DFT results

We ran r2SCAN with HSE06 band edges on hydrogen at an interstitial site (H_{i}) in orthorhombic W3Y2O12 (in the growth that favours it most) and found that its ΔH_f (E_F = E_VBM + E_g/2) is 0.91 eV. When α-AlF3(0001) (space group R-3c, No. 167) (terminated by half a layer of F, with Al beneath, from the bulk band edges) is calculated with hybrid DFT (HSE06), the EA is 3.84 eV.